Measurements on unstrained Ge2Sb2Te5 (hexagonal, P-3m1) find an optical gap of 0.5 eV. When hexagonal Ge<sub>2</sub>Sb<sub>2</sub>Te<sub>5</sub> (No. 164) (uniaxial [1-100] strain of -1%) is calculated with PBE0@PBE, the calculated VBM–CBM gap is 1.0 eV.
Measurements on unstrained SnO2 (rutile, P42/mnm) find a band gap of 3.6 eV (single crystal). We ran HSE06@PBE on rutile SnO<sub>2</sub> (biaxially strained by +2.4% in the (001) plane) and found that its calculated VBM–CBM gap is 2.5 eV.
We ran rVV10 on Sn<sub>2</sub>ZrTiO<sub>6</sub> (No. 25) (uniaxial [010] strain of +3%) and found that its calculated VBM–CBM gap is 1.5 eV.
We ran DFT-PBEsol on CoNi2RhAl4 (Pmmm) and found that its calculated VBM–CBM gap is 0.0 eV.
We ran HSEsol on Na<sub>5</sub>MnO<sub>4</sub> (No. 31) (ferromagnetic configuration) and found that its calculated VBM–CBM gap is 2.8 eV.
When PdNiSi (No. 189) (biaxially strained by +2% in the (11-20) plane) is calculated with DFT-r2SCAN, the calculated VBM–CBM gap is 0.0 eV.
When ScGe2SbSe5 (P3m1) is calculated with r²SCANh, the calculated VBM–CBM gap is 1.2 eV.
We ran DFT-HSE06 on schiavinatoite (BNbO<sub>4</sub>) and found that its calculated VBM–CBM gap is 4.2 eV.
We ran HSE06@PBE on GeSi<sub>3</sub> (No. 115) and found that its calculated VBM–CBM gap is 0.9 eV.
We ran DFT-r2SCAN on Ti<sub>2</sub>TaW<sub>3</sub> (No. 156) (ε<sub>biax</sub> = +1.6% in the (0001) plane, all other strains zero) and found that its calculated VBM–CBM gap is 0.0 eV.
We ran HSE06@PBE on KCaCO3F (P-6m2) and found that its calculated VBM–CBM gap is 6.2 eV.
Measurements on InP (F-43m) find a band gap of 1.42 eV. We ran GW (G0W0 from PBE) on InP and found that its calculated VBM–CBM gap is 0.9 eV.
In the lab, unstrained InAgTe2 (I-42d) shows a band gap of 1.0 eV (approximate). When InAgTe<sub>2</sub> (No. 113) (using the YAgTe<sub>2</sub> cell parameters) is calculated with LAK, the calculated VBM–CBM gap is 0.0 eV.
We ran HSE06@PBE on Pb<sub>2</sub>ZrHfO<sub>6</sub> (No. 6) and found that its calculated VBM–CBM gap is 3.7 eV.
When GaAlN2 (P3m1) (+1.5% biaxial strain in the (0001) plane) is calculated with DFT-PBEsol, the calculated VBM–CBM gap is 2.6 eV.
We ran GW (G0W0 from PBEsol) on InGa<sub>3</sub>Se<sub>3</sub>S (No. 156) (3 GPa) and found that its calculated VBM–CBM gap is 1.4 eV.
When AlB<sub>3</sub>N<sub>4</sub> (No. 44) is calculated with PBEsol+D3(BJ), the calculated VBM–CBM gap is 2.9 eV.
We ran DFT-PBEsol on TeGeO<sub>4</sub> (No. 65) (remark: doubtful) and found that its calculated VBM–CBM gap is 0.5 eV.
We ran DFT-PBE on Ti<sub>2</sub>WNiSi<sub>4</sub> (No. 6) and found that its calculated VBM–CBM gap is 0.0 eV.
When RbKAl2F8 (Cmmm) is calculated with HSE06@PBE, the calculated VBM–CBM gap is 9.4 eV.
We ran r²SCAN+SOC on TaSiC<sub>2</sub> (No. 156) (biaxially strained by +1.5% in the (0001) plane) and found that its calculated VBM–CBM gap is 0.0 eV.
We ran HSE06@PBE on α-GaAsO<sub>4</sub> (No. 152) (biaxially strained by -2% in the (0001) plane) and found that its calculated VBM–CBM gap is 4.9 eV.
We ran HSE06@PBE on W<sub>4</sub>S<sub>3</sub>Se<sub>5</sub> (No. 156) and found that its calculated VBM–CBM gap is 1.2 eV.
When W<sub>2</sub>SSe<sub>3</sub> (No. 156) is calculated with GW (G0W0 from PBE), the calculated VBM–CBM gap is 1.1 eV.